First-principles data

* reaction Ru(CH2CHCHCH2)(PhEt)* + O* → Ru(CH2CHCHCH)(PhEt)* + OH* on Ru(0001), PhEt: ethylbenzene: RPBE//rev-vdW-DF2 activation barrier from the separately adsorbed reactants 1.88 eV
* the reaction MoOCl4* + B* → MoOCl3* + BCl* on Mo(321): r²SCAN+rVV10//rev-vdW-DF2 (remark: the same calculation in rev-vdW-DF2 missed its lab check; a much lower path may exist; only an estimate, as no saddle converged; further bonds break past the saddle) activation barrier from the separately adsorbed reactants 1.82 eV
* the reaction Ir(MeCp)* + H* → Ir* + MeCpH* on Ir(111), MeCpH: 1-methylcyclopentadiene: RPBE//rev-vdW-DF2 (remark: the saddle is only one stage's, and another may be higher; a much lower path may exist; DFT didn't follow the whole path) activation barrier from the separately adsorbed reactants 2.47 eV
* cyclo[C(CHCH)CHCHCHCH]* + O* → cyclo[C(CHCH)CCHCHCH]* + OH* on Rh(211): rev-vdW-DF2 (remark: this method missed its lab check) activation barrier from the separately adsorbed reactants 0.98 eV